Sc_W in a sheet of tungsten ditelluride (1 in 12) was studied in DFT (PBE) (remark: doubtful), where its net spin moment of the cell equals 0.500 μB and its largest spin moment on one atom equals 0.043 μB.
Within DFT-LDA, Ti substituting for Y (site 1 of 2) in Y2InGaAl2N6 (P1) (16.7% Ti) (remark: doubtful) is found to have a net spin moment of the cell of 0.439 μB and a largest spin moment on one atom of 0.302 μB.
Neutral Vac_Mg (site 2 of 3) in rhombohedral Mg3Zn4O7 (No. 160) (42-atom cell) was studied in DFT (PBEsol) (remark: doubtful: the moment doesn't fit the electron count, so bands are partly filled on this k-mesh), where its net spin moment of the cell equals 1.682 μB and its largest spin moment on one atom equals 0.365 μB.
Neutral Vac_Te (site 2 of 6) in trigonal Mo2SeTe3 (No. 156) (36-atom cell) was studied in optB88-vdW, where its net spin moment of the cell equals 1.963 μB and its largest spin moment on one atom equals 0.626 μB.
Neutral Vac_Ga in trigonal GaAlNP (No. 156) (36-atom cell) was studied in DFT (PBEsol) (remark: doubtful: the moment doesn't fit the electron count, so bands are partly filled on this k-mesh), where its net spin moment of the cell equals 0.768 μB and its largest spin moment on one atom equals 0.066 μB.
Te_As (site 4 of 4) in monoclinic In2Al3As4Sb (No. 8) (1 in 12) was studied in r2SCAN+rVV10 (remark: doubtful), where its net spin moment of the cell equals 0.333 μB and its largest spin moment on one atom equals 0.014 μB.
Neutral Vac_Si (site 2 of 2) in orthorhombic SnSi3O8 (No. 65) (24-atom cell) was studied in DFT (PBE) (remark: doubtful: the moment doesn't fit the electron count, so bands are partly filled on this k-mesh), where its net spin moment of the cell equals 3.741 μB and its largest spin moment on one atom equals 0.384 μB.
Neutral Vac_Te (3-fold site) in orthorhombic CsGdCdTe3 (No. 63) (36-atom cell) was studied in DFT (PBEsol), where its net spin moment of the cell equals 42 μB and its largest spin moment on one atom equals 6.909 μB.
As_S (site 2 of 2) in trigonal Zn3S2Se (No. 156) (1 in 8) was studied in DFT (PBE) (remark: doubtful: the moment doesn't fit the electron count, so bands are partly filled on this k-mesh), where its net spin moment of the cell equals 0.555 μB and its largest spin moment on one atom equals 0.218 μB.
Sb_Hg in stannite Cu2HgSiTe4 (No. 121) (1 in 4) was studied in LDA+U (remark: doubtful), where its net spin moment of the cell equals 0.003 μB and its largest spin moment on one atom equals 0.000 μB.
Within DFT-LDA, a neutral Ga vacancy (next to 1 Ga and 3 S) in a sheet of Ga2SeS (36-atom cell) (remark: doubtful) is found to have a net spin moment of the cell of 0.480 μB and a largest spin moment on one atom of 0.041 μB.
Cu_Mg in orthorhombic magnesium sulfate (No. 63) (25% Cu) was studied in revPBE, where its net spin moment of the cell equals 1 μB and its largest spin moment on one atom equals 0.651 μB.
Neutral Vac_Ga in tetragonal GaAlN2 (No. 123) (under +0.8% of biaxial strain in the (001) plane, 32-atom cell) was studied in r2SCAN+D3(BJ) (remark: doubtful), where its net spin moment of the cell equals 2.973 μB.
Within DFT (PBE), C substituting for N in In2NP (P3m1) (1 in 9) (remark: doubtful) is found to have a net spin moment of the cell of 0.193 μB and a largest spin moment on one atom of 0.016 μB.
As_Se in cubic KNaSe (No. 216) (1 in 8) was studied in DFT (PBE), where its net spin moment of the cell equals 1 μB and its largest spin moment on one atom equals 0.887 μB.
Te_I (next to 6 Na) in cubic KNa3I4 (No. 221) (1 in 16) was studied in PBE+D3(BJ), where its net spin moment of the cell equals 1 μB and its largest spin moment on one atom equals 0.308 μB.